Calculated properties

When a neutral Pd atom interacting with a neutral Re atom in vacuum (state: lowest found, energy reference: free atoms) is calculated with scalar-relativistic CCSD(T) (remark: not checked against measurements; lacks spin-orbit coupling, which matters here; less sure, as one determinant describes the pair poorly), the interaction energy ΔE_int at 1.8 Å is 4.059 eV and the interaction energy ΔE_int at 2 Å is 0.267 eV. When an isolated pair of neutral V and Re atoms (lowest electronic state found, relative to the separate atoms) is calculated with scalar-relativistic ωB97M-V (remark: not checked against measurements), the interaction energy ΔE_int at 0.7 Å is 663.3 eV, the interaction energy ΔE_int at 0.8 Å is 372.1 eV and the interaction energy ΔE_int at 0.9 Å is 212.8 eV.